DFT results

| Compound | Symmetry | System | Functional | Remark | Specific surface energy [J/m2] |
|---|---|---|---|---|---|
| strontium nitride fluoride (Sr$_{2}$NF) | Fd$\bar{3}$m | (001) face, 7.9 Å thick film | DFT-HSE06 | - | 0.5 |
| TiNb$_{4}$Mo$_{5}$ intermetallic | P4/mmm | (110) face, 9.0 Å thick film | BEEF-vdW | doubtful: it includes the strain energy of another functional's geometry | 2.5 |
| LiInSi$_{2}$O$_{6}$ pyroxene | - | (001) face, 5.1 Å thick film | HSE12 | doubtful: it includes the strain energy of another functional's geometry | 1.3 |
| InAlAsSb | Pmn2$_{1}$ | (100) face, 10.8 Å thick film | DFT (LDA) | doubtful: it includes the strain energy of another functional's geometry | 0.6 |